First-principles data

We ran LDA on a neutral Hg vacancy defect (site 3 of 3) in Cd₂Hg₅Te₇ (space group #119) (28-atom supercell, referenced to the pure elements) (remark: doubtful: it includes the strain energy of another functional's geometry) and found that its defect formation energy is 2.1 eV.